Calculated properties

ordered Sr0.25Ca0.75Mg2 [P3m1] was studied in PBEsol, where its mixing energy relative to SrMg2 and CaMg2 in the P63/mmc structure equals 2.181 meV per atom.